DFT results

CuIr<sub>2</sub>Rh<sub>2</sub> (R-3m, no. 166); DFT-r2SCAN; bulk elastic modulus: 291 GPa
BiCsO<sub>2</sub> (C2/c, no. 15); r²SCAN+rVV10; bulk elastic modulus: 27 GPa
TaTl<sub>3</sub>Te<sub>4</sub> (Pnma, no. 62); r²SCAN+rVV10; bulk elastic modulus: 16 GPa
SiTe2 (I41/a); r²SCAN+rVV10; bulk elastic modulus: 7 GPa
NaTaB<sub>2</sub>O<sub>6</sub> (R-3, no. 148); r²SCAN+rVV10; bulk elastic modulus: 74 GPa
Mg<sub>24</sub>Sr<sub>5</sub>Si<sub>18</sub> (Cmmm, no. 65); DFT (LDA); bulk elastic modulus: 58 GPa
Zr<sub>3</sub>Mg<sub>2</sub>N<sub>5</sub> (I4/mmm, no. 139); DFT-PBEsol; bulk elastic modulus: 225 GPa
Bi<sub>2</sub>SbSe<sub>4</sub> (C2/m, no. 12); r²SCAN+rVV10; bulk elastic modulus: 41 GPa
Ge<sub>2</sub>Sb (Cmcm, no. 63); DFT-r2SCAN; bulk elastic modulus: 25 GPa
YVRu2 (P4/mmm); DFT-r2SCAN; bulk elastic modulus: 169 GPa
Li12HgCd5S12 (Cmm2); r²SCAN+rVV10; bulk elastic modulus: 50 GPa
Ca3Pd12Ag (Im-3m); DFT-r2SCAN; bulk elastic modulus: 119 GPa
Re<sub>3</sub>Ru<sub>2</sub>O<sub>12</sub> (Cmm2, no. 35); DFT-r2SCAN; bulk elastic modulus: 214 GPa
AuCo<sub>2</sub>Se<sub>4</sub> (Fd-3m, no. 227); r²SCAN+rVV10; bulk elastic modulus: 108 GPa
thallium indium disulfide (R-3m, no. 166); DFT-r2SCAN; bulk elastic modulus: 54 GPa
Cu<sub>2</sub>BiSr<sub>4</sub>RbO<sub>8</sub> (P-1, no. 2); DFT-r2SCAN; bulk elastic modulus: 51 GPa
NbZn<sub>4</sub>Li<sub>3</sub>S<sub>8</sub> (P-4, no. 81); DFT-r2SCAN; bulk elastic modulus: 49 GPa
AlCu<sub>17</sub>P<sub>9</sub> (Pmm2, no. 25); DFT-r2SCAN; bulk elastic modulus: 128 GPa
Mo<sub>16</sub>W<sub>3</sub>TaN<sub>10</sub> (Imm2, no. 44); DFT-r2SCAN; bulk elastic modulus: 311 GPa
Ti<sub>9</sub>C<sub>6</sub>Sb<sub>2</sub> (C2/m, no. 12); DFT-r2SCAN; bulk elastic modulus: 156 GPa
PbBi<sub>2</sub>TeO<sub>14</sub>Se<sub>2</sub> (P-31c, no. 163); r²SCAN+rVV10; bulk elastic modulus: 53 GPa
LuCs<sub>3</sub>As<sub>2</sub> (Ibam, no. 72); DFT-r2SCAN; bulk elastic modulus: 16 GPa
Ca<sub>3</sub>Ba<sub>2</sub>C<sub>3</sub>P<sub>2</sub> (Pnma, no. 62); DFT-r2SCAN; bulk elastic modulus: 47 GPa
V<sub>2</sub>LiO<sub>4</sub> (Fd-3m, no. 227); DFT-r2SCAN; bulk elastic modulus: 151 GPa